First-principles data

Calculations on MoMgN2 (P6_3/mmc) with optPBE-vdW yield a calculated largest Eg near the Fermi energy of 0.774 eV and a calculated energy gap between occupied and unoccupied states of 0.774 eV.
With vdW-DF-C09, we obtain for the (100) face of In3MgBa (I-4m2) (9.5 Å thick film) an electron work function of 3.1 eV.